gaseous TaCl5(OH2)⁻ (doublet, anion of: aquapentachlorotantalum) was studied in ωB97X-D3(BJ), where its highest Hirshfeld spin population on one Cl atom equals 0.07 and its Hirshfeld spin population on the aqua ligand equals 0.02.

gaseous NbCl4(NCO)⁻ (doublet, anion of: tetrachloro(isocyanato)niobium) was studied in ωB97X-D3(BJ), where its highest Hirshfeld spin population on one Cl atom equals 0.06 and its Hirshfeld spin population on the isocyanato ligand equals 0.00.